Q: What does LAK on r2SCAN geometries give for an O atom (bonded to 3 In and 1 Zn; 3.47 Å from the defect) at interstitial H (charge -1; as a hydroxyl; nearest metals Zn at 2.4 Å, Zn at 2.6 Å, In at 2.8 Å, Zn at 3.2 Å and In at 3.3 Å) in low-density a-InGaZnO$_{4}$ (ρ = 5.53 g/cm³) (remark: such values missed their lab check; a learned potential made the glass; metals trap two of the electrons, and in HSE06 such forms are almost never as stable as charge +1)?
A: The nuclear quadrupole coupling constant C_Q of ¹⁷O is -1.59 MHz.

Task: estimate the transition-state theory on optB88-vdW//r2SCAN+rVV10 result for bis(cyclopentadienyl)ruthenium adsorbed on a full inhibitor layer of (dimethylamino)trimethylsilane (bound by SiMe3(NMe2) + H* → SiC3H9* + C2H7N; 2.8 per nm²) on a-SiO$_{2}$ with an OH site density of 4.1 sites/nm² (1.45 nm² cell, gas at 10 Pa) (remark: not checked against measurements; one patch of a glass that a learned potential made; the slab has a lower form; with estimated vibrations).
Answer: log10 θ$_{mol}$,eq (fractional, non-reactive) at 250 °C -6.3